Task: estimate the r2SCAN meta-GGA result for Mg₃Pd₄Hg₂ (P3̄m1, No. 164).
Answer: energy of formation -0.48 eV/atom

Task: estimate the DFT-LDA result for C₂HgN₂Se₂ (C2/m, No. 12) (remark: doubtful: it includes the strain energy of another functional's geometry).
Answer: energy of formation 0.46 eV/atom

Task: estimate the r2SCAN meta-GGA result for V₂Pd₃Au₃ (Fmmm, No. 69).
Answer: energy of formation -0.18 eV/atom

Q: What does HSE06 hybrid DFT give for Y₈C₂BiP₃ (Amm2, No. 38) (remark: doubtful: it includes the strain energy of another functional's geometry)?
A: The energy of formation is -0.89 eV/atom.